perovskite CaTiO<sub>3</sub> with 1 Ca replaced by La and 1 Ti by Ga in a supercell of 8 formula units, single SQS, relaxed to zero stress by LDA (remark: not checked against measurements) => energy of formation from the perovskites, 0.875 CaTiO<sub>3</sub> + 0.125 LaGaO<sub>3</sub> 13.3 meV per formula unit